Calculated properties

F-covered α-cristobalite SiO2(101) (F coverage = 4.9 nm⁻²), Cl atom (bonded to Al; one of 3 alike) of intact adsorbed AlCl3, adsorbate coverage of 0.61 per nm²
functional: r2SCAN ΔSCF on r2SCAN+rVV10 geometries
remark: its lab check passed, but had no case like this
core-level Cl 2p3/2 binding energy (from the vacuum level of the adsorbate-free surface, calibrated to one measured line): 205.14 eV

hydroxylated α-Al2O3 (0001) facet with bridge-bonded OH at a surface concentration of 15.3/nm², Cl atom (in AlClHO; bonded to Al; accepting an H bond from O) of the adsorbed product of the step O-AlCl2* + H2O → O-AlCl(OH)* + HCl (earlier: AlCl3 monomer binds at O-H and loses Cl as HCl), adsorbate coverage of 0.73 per nm²
functional: HSE06 ΔSCF on r2SCAN+rVV10 geometries
remark: its lab check passed, but had no case like this; the product may have lower forms
core-level Cl 2p3/2 binding energy (from the vacuum level of the adsorbate-free surface, calibrated to one measured line): 202.38 eV

bare Ru(0001) slab, Cl atom (in ClIn; bonded to In) of reacted InCl3 (split into ClIn (on Ru) and 2 × Cl (on Ru)), adsorbate coverage of 0.99 per nm²
functional: r2SCAN ΔSCF on r2SCAN+rVV10 geometries
remark: its lab check passed, but had no case like this; other products may be lower; a charge-transfer final state, so the main line may lie higher
core-level Cl 2p3/2 binding energy (from the Fermi level, calibrated to one measured line): 198.01 eV

bare Si(100), with buckled dimers (p(2×2)), Cl atom (bonded to Si of the surface) of reacted ClF3 (split into Cl (on Si) and 3 × F (on Si)), coverage 0.85 per nm²
functional: PBEsol ΔSCF on r2SCAN+rVV10 geometries
remark: other products may be lower
core-level Cl 2p3/2 binding energy (from the vacuum level of the adsorbate-free surface, calibrated to one measured line): 203.90 eV

hydroxylated monoclinic HfO2(-111), with 2.3 terminal OH and 2.3 bridging OH per nm², Cl atom (bonded to Zr, and to 2 Hf of the surface) of intact adsorbed ZrCl4, coverage 0.76 per nm²
functional: HSE06 ΔSCF on r2SCAN+rVV10 geometries
remark: its lab check passed, but had no case like this; at best metastable, as a reacted form is lower; a bond of the surface opens
core-level Cl 2p3/2 binding energy (from the vacuum level of the adsorbate-free surface, calibrated to one measured line): 203.55 eV

clean NiSi(010) (Pnma setting, b the shortest axis), Cl atom (in AlCl2; bonded to Al) of reacted AlMeCl2 (split into AlCl2 (on Ni and Si) and CH3 (on Si)), adsorbate coverage of 0.89 per nm²
functional: PBEsol ΔSCF on r2SCAN+rVV10 geometries
remark: its lab check passed, but had no case like this; the thin slab distorts; the surface is metastable, as it has a lower form; other products may be lower
core-level Cl 2p3/2 binding energy (from the Fermi level, calibrated to one measured line): 198.43 eV

0.25 ML O(fcc)/Ir(111)-(2×2), Cl atom (in Cl5W; bonded to W, and to Ir of the surface; one of 2 alike) of reacted WCl6 (split into Cl5W (on Ir and O) and Cl (on Ir)), adsorbate coverage of 0.98 per nm²
functional: r2SCAN ΔSCF on r2SCAN+rVV10 geometries
remark: its lab check passed, but had no case like this; other products may be lower
core-level Cl 2p3/2 binding energy (from the Fermi level, calibrated to one measured line): 198.19 eV

bare Mo(110), Cl atom (bonded to Si) of intact adsorbed SiCl4, coverage 0.89 per nm²
functional: r2SCAN ΔSCF on r2SCAN+rVV10 geometries
remark: its lab check passed, but had no case like this; at best metastable, as a reacted form is lower; a charge-transfer final state, so the main line may lie higher
core-level Cl 2p3/2 binding energy (from the Fermi level, calibrated to one measured line): 200.86 eV

bare RuAl(110), Cl atom (in Cl4Mo; bonded to Mo, and to Ru of the surface; one of 2 alike) of reacted MoCl5 (split into Cl4Mo (on Al and Ru) and Cl (on Al and Ru)), coverage 1.00 per nm²
functional: RPBE ΔSCF on r2SCAN+rVV10 geometries
remark: its lab check passed, but had no case like this; other products may be lower
core-level Cl 2p3/2 binding energy (from the Fermi level, calibrated to one measured line): 198.56 eV

β-Si3N4(0001) with 6.0 NH2 and 6.0 NH per nm², Cl atom (in Cl2Si; bonded to Si; one of 2 alike) of the adsorbed product of the step N-SiCl3* + H → N-SiCl2* + HCl (earlier: SiCl4 binds at N-H and loses Cl as HCl), coverage 0.67 per nm²
functional: HSE06 ΔSCF on r2SCAN+rVV10 geometries
remark: its lab check passed, but had no case like this; the product may have lower forms
core-level Cl 2p3/2 binding energy (from the vacuum level of the adsorbate-free surface, calibrated to one measured line): 204.05 eV

amorphous InGaZnO4 with 6.9 OH per nm², Cl atom (in Cl3Ti; bonded to Ti; one of 2 alike) of the adsorbed product of the step O-H* + TiCl4 → O-TiCl3* + HCl, coverage 0.86 per nm²
functional: r2SCAN ΔSCF on r2SCAN+rVV10 geometries
remark: its lab check passed, but had no case like this; one small patch, and a learned potential made the glass; the surface is metastable, as it has a lower form; the product may have lower forms
core-level Cl 2p3/2 binding energy (from the vacuum level of the adsorbate-free surface, calibrated to one measured line): 203.44 eV

AlN(0001), with NH2 on three in four of the top Al atoms and NH3 on the rest, Cl atom (no bond to the surface; accepting 3 H bonds from N) of reacted HCl (split into Cl (with no bond to the surface) and H (on N)), coverage 1.00 per nm²
functional: HSE06 ΔSCF on r2SCAN+rVV10 geometries
remark: its lab check passed, but had no case like this; the slab has an unscreened polarization field; the slab's own field lowers the top's lines by roughly 0.55 eV against the substrate's; other products may be lower
core-level Cl 2p3/2 binding energy (from the vacuum level of the adsorbate-free surface, calibrated to one measured line): 200.71 eV

bare NiAl(110), Cl atom (bonded to Al and 2 Ni of the surface) of reacted MoOCl4 (split into Cl3MoO (on Al and Ni) and Cl (on Al and Ni)), coverage 1.08 per nm²
functional: PBEsol ΔSCF on r2SCAN+rVV10 geometries
remark: its lab check passed, but had no case like this; other products may be lower
core-level Cl 2p3/2 binding energy (from the Fermi level, calibrated to one measured line): 199.00 eV

bare Cu(111) slab, Cl atom (in C2H6ClSi; bonded to Si, and to Cu of the surface) of reacted SiMe2Cl2 (split into C2H6ClSi (on Cu) and Cl (on Cu)), adsorbate coverage of 1.14 per nm²
functional: RPBE ΔSCF on r2SCAN+rVV10 geometries
remark: its lab check passed, but had no case like this; other products may be lower
core-level Cl 2p3/2 binding energy (from the Fermi level, calibrated to one measured line): 198.90 eV

bare W(110), Cl atom (in Cl3W; bonded to W, and to 2 W of the surface) of reacted WCl5 (split into Cl3W (on W) and 2 × Cl (on W)), coverage 0.88 per nm²
functional: RPBE ΔSCF on r2SCAN+rVV10 geometries
remark: its lab check passed, but had no case like this; other products may be lower
core-level Cl 2p3/2 binding energy (from the Fermi level, calibrated to one measured line): 199.55 eV